Simulation summary

- Ba2CuRhN2 [Pmmm, orthorhombic]: DFT (r2SCAN) lowest principal value of ρe-ph at 300 K from the r2SCAN functional 5.27 μΩ·cm, resistivity anisotropy ρ_max/ρ_min (r2SCAN) 33.47, r2SCAN electron-phonon resistivity at 77 K in the Ziman approximation 2.28 μΩ·cm, phonon-limited (1/ρ)(dρ/dT) at T = 300 K from r2SCAN 0.409 % per K, r2SCAN Drude scattering time τ at 300 K 27.7 fs, ħω_p (r²SCAN) 3.48 eV